DFT results

Ge on Y's site next to a vacancy of Y in cubic Y2O3 (Ia-3) was studied in HSE06 (remark: Ge_Y–v_Y(+2) can rearrange into a lower defect; the host may rearrange around Ge_Y–v_Y(+2); a lower state of Ge_Y–v_Y(+2) may be missing), where its total magnetisation (charge state +2) equals 2 μ_B. The F-vacancy pair (F_O–V_In) in bixbyite In2O3 (Ia-3, #206) was studied in HSE06, where its total magnetisation (charge state -2) equals 0 μ_B. The Ga-Mg pair (Ga_Si–Mg_Si) in α-quartz SiO2 was studied in HSE06, where its total magnetisation (charge state 0) equals 1 μ_B, its total magnetisation (charge state -1) equals 0 μ_B and its total magnetisation (charge state -2) equals 1 μ_B. Within HSE06, the La-Sc pair (La_Zr–Sc_Zr) in monoclinic ZrO2 (P21/c, #14) is found to have a total magnetisation (charge state -2) of 0 μ_B. Within HSE06, the C-vacancy pair (C_Si–V_N) in beta-Si3N4 (remark: C_Si–v_N can rearrange into a lower defect) is found to have a total magnetisation (charge state +3) of 0 μ_B, a total magnetisation (charge state +1) of 0 μ_B, a total magnetisation (charge state 0) of 1 μ_B, a total magnetisation (charge state -1) of 0 μ_B and a total magnetisation (charge state -2) of 1 μ_B. Within HSE06, the S-S pair (S_As–S_As) in CuAu-I ordered InGaAs2 (an ordered alloy) is found to have a total magnetisation (charge state +2) of 0 μ_B. Within HSE06, the N-Si pair (N_O–Si_Ge) in α-quartz GeO2 (P3121, #152) (remark: the host may rearrange around N_O–Si_Ge(+2)) is found to have a total magnetisation (charge state +2) of 1 μ_B. The Cu-Mg pair (Cu_Ga–Mg_Ga) in zinc blende GaAs (F-43m, #216) was studied in HSE06, where its total magnetisation (charge state -2) equals 1 μ_B and its total magnetisation (charge state -3) equals 0 μ_B. P on Si's site next to a vacancy of Si in ZrSiO4 (I41/amd) was studied in HSE06 (remark: the host may rearrange around P_Si–v_Si(+2); P_Si–v_Si can rearrange into a lower defect; a lower state of P_Si–v_Si(+2) may be missing), where its total magnetisation (charge state +2) equals 3 μ_B. The B-S pair (B_Si–S_Si) in diamond cubic Si was studied in HSE06, where its total magnetisation (charge state +1) equals 0 μ_B and its total magnetisation (charge state 0) equals 1 μ_B. Within HSE06, the In-H pair (In_Ge–H_i) in diamond-cubic Ge is found to have a total magnetisation (charge state 0) of 0 μ_B. Within HSE06, Li on Ga's site next to interstitial F in wurtzite GaN (P63mc) (remark: Li_Ga–F_i can rearrange into a lower defect) is found to have a total magnetisation (charge state -1) of 0 μ_B, a total magnetisation (charge state -2) of 1 μ_B and a total magnetisation (charge state -3) of 0 μ_B. Si on Hf's site next to a vacancy of O in monoclinic HfO2 (P21/c) was studied in HSE06, where its total magnetisation (charge state +2) equals 0 μ_B, its total magnetisation (charge state 0) equals 0 μ_B, its total magnetisation (charge state -1) equals 1 μ_B and its total magnetisation (charge state -2) equals 0 μ_B. Within HSE06, B on Be's site next to B on Be's site in wurtzite BeO (P63mc) (remark: the host may rearrange around B_Be–B_Be(-4); B_Be–B_Be(-4) may not be converged) is found to have a total magnetisation (charge state -4) of 0 μ_B. Within HSE06, the vacancy-vacancy pair (V_Si–V_Si) in 4H-SiC (P63mc, #186) (remark: v_Si–v_Si(0) can rearrange into a lower defect; another spin is within 0.1 eV) is found to have a total magnetisation (charge state 0) of 2 μ_B. The Ge-Sn pair (Ge_C–Sn_C) in cubic diamond (C) was studied in HSE06 (remark: Ge_C–Sn_C(+1) may not be converged), where its total magnetisation (charge state +1) equals 1 μ_B. Within HSE06, the C-C pair (C_B–C_B) in h-BN (P63/mmc, #194) is found to have a total magnetisation (charge state +2) of 0 μ_B, a total magnetisation (charge state +1) of 1 μ_B, a total magnetisation (charge state 0) of 0 μ_B and a total magnetisation (charge state -1) of 1 μ_B. Within HSE06, the vacancy-H pair (V_Sc–H_i) in cubic Sc2O3 is found to have a total magnetisation (charge state 0) of 0 μ_B, a total magnetisation (charge state -2) of 0 μ_B and a total magnetisation (charge state -4) of 0 μ_B. The In-S pair (In_Zn–S_O) in wurtzite ZnO was studied in HSE06, where its total magnetisation (charge state +1) equals 0 μ_B. Within HSE06, the O-vacancy pair (O_S–V_Mo) in 2H-MoS2 (remark: another spin is within 0.1 eV) is found to have a total magnetisation (charge state 0) of 2 μ_B. Within HSE06, the C-vacancy pair (C_Si–V_Ge) in zinc blende SiGe (an ordered alloy) (remark: C_Si–v_Ge(-1) can rearrange into a lower defect) is found to have a total magnetisation (charge state -1) of 1 μ_B. The F-K pair (F_O–K_Sn) in alpha-SnO (P4/nmm, #129) was studied in HSE06, where its total magnetisation (charge state 0) equals 0 μ_B. The Cl-O pair (Cl_Se–O_Se) in 2H-WSe2 (P63/mmc, #194) was studied in HSE06, where its total magnetisation (charge state +1) equals 0 μ_B and its total magnetisation (charge state 0) equals 1 μ_B. The Ag-As pair (Ag_Cd–As_Te) in cubic CdTe was studied in HSE06 (remark: the host may rearrange around Ag_Cd–As_Te(0)), where its total magnetisation (charge state 0) equals 0 μ_B.